{"compound": "ZnNi2AuN", "space_group": "P4/mmm", "method": "PET-OMat-S (machine-learned potential)", "energy of formation [eV/atom]": 0.00}
{"compound": "Al2Cu2RhPtTi2", "space_group": "P-4m2, no. 115", "method": "WC", "remark": "doubtful: it includes the strain energy of another functional's geometry", "energy of formation [eV/atom]": -0.68}